Simulation summary

wz-AlN with a cation-site Sc concentration of 16.7%, (0001) film biaxially strained by -1%, one Al40Sc8N48 SQS, P reversal in 48 f.u., lowest path found, path unconstrained by HSE06 on r2SCAN+rVV10 geometries (remark: not checked against measurements) => ferroelectric switching barrier 78.8 meV per formula unit
wurtzite Al0.67Sc0.33N with La on 16.7% of the cation sites, (0001) film at +3% biaxial strain, one quasi-random Al24Sc16La8N48 cell, lowest unconstrained path found for polarization reversal in 48 formula units by DFT-r2SCAN (remark: not checked against measurements) => ferroelectric switching barrier 21.4 meV per formula unit
Sn-doped, O-deficient polar orthorhombic Pca2_1 ZrO2 with Sn on 3.12% of cation sites and uncompensated vacancies on 3.12% of O sites, fully relaxed, one Zr31SnO62 SQS, uniform shift-across (SA) switching path through Pbcm, O passing through the cation planes by DFT-r2SCAN (remark: not checked against measurements) => ferroelectric switching barrier 131.4 meV per formula unit, energy of the polarization-reversed state with respect to the starting state, for a fixed dopant arrangement 14.7 meV per formula unit, P_s along c (ΔP/2) 67.9 μC/cm2
oxygen-doped wurtzite GaN (6.25% of the anion sites) with 2.08% compensating cation vacancies, zero stress, Ga47N45O3 supercell, lowest-energy unconstrained polarization switching path found for 48 formula units by r2SCAN+rVV10 (remark: not checked against measurements) => ferroelectric switching barrier 112.3 meV per formula unit
polar orthorhombic (Pca21) ZrO2 with Ni on 6.25% of the cation sites and compensating vacancies on 3.12% of the O sites, stress-free, one quasi-random Zr30Ni2O62 cell, uniform polarization reversal through the tetragonal structure by DFT-PBEsol (remark: not checked against measurements) => ferroelectric switching barrier 21.5 meV per formula unit, energy of the polarization-reversed state with respect to the starting state, for a fixed dopant arrangement 2.1 meV per formula unit, P_s along c (ΔP/2) 45.3 μC/cm2
orthorhombic (oIII, Pca2_1) Hf0.5Zr0.5O2 with 1.56% of its oxygen sites left vacant without charge compensation, (001) layer under equibiaxial strain of -2%, one Hf16Zr16O63 special quasi-random cell, domain-wall-free polarization reversal through the tetragonal phase by DFT-PBEsol (remark: not checked against measurements) => ferroelectric switching barrier 58.7 meV per formula unit, energy of the polarization-reversed state with respect to the starting state, for a fixed dopant arrangement -0.2 meV per formula unit, P_s along c (ΔP/2) 61.2 μC/cm2
polar Pca2₁ Hf0.5Zr0.5O2 containing Mg on 3.12% of cation sites together with compensating O-site vacancies on 1.56% of O sites, Zr16Hf15MgO63 SQS (one configuration), (111) film strained biaxially by +2%, collective polarization reversal with role reversal of polar and spacer layers by r2SCAN+rVV10 (remark: not checked against measurements; another path to the same state is lower) => ferroelectric switching barrier 68.6 meV per formula unit
Ce-doped polar orthorhombic Hf0.5Zr0.5O2 (Pca2₁) with Ce on 6.25% of cation sites, Hf15Zr15Ce2O64 SQS (one configuration), (111) film strained biaxially by -2%, collective polarization reversal with role reversal of polar and spacer layers by DFT-PBEsol (remark: not checked against measurements) => ferroelectric switching barrier 32.3 meV per formula unit, energy of the polarization-reversed state with respect to the starting state, for a fixed dopant arrangement -1.0 meV per formula unit, P_s along c (ΔP/2) 54.1 μC/cm2
wurtzite-type ZnO, stress-free, uniform polarization reversal through the layered hexagonal structure by DFT (LDA) (remark: not checked against measurements) => ferroelectric switching barrier 124.4 meV per formula unit
Ti-doped polar orthorhombic HfO2 (Pca2₁) with Ti on 6.25% of cation sites, (111) film biaxially strained by 0%, one Hf30Ti2O64 SQS, P reversal in 32 f.u., lowest path found, path unconstrained by DFT-r2SCAN (remark: not checked against measurements) => ferroelectric switching barrier 52.0 meV per formula unit
ZrO2:Ce in the polar orthorhombic phase at 12.5% cation substitution, the dopants filling adjacent (010) cation planes in turn, zero stress, Zr28Ce4O64 supercell, lowest-energy unconstrained polarization switching path found for 32 formula units by DFT (LDA) (remark: not checked against measurements) => ferroelectric switching barrier 8.8 meV per formula unit
polar orthorhombic (Pca21) HfO2 with V on 3.12% of the cation sites and N on 1.56% of the anion sites, cell relaxed to zero stress, single Hf31VO63N SQS, lowest-energy polarization inversion path found with no imposed uniformity, 32 f.u. by HSE06 on r2SCAN+rVV10 geometries (remark: not checked against measurements) => ferroelectric switching barrier 72.4 meV per formula unit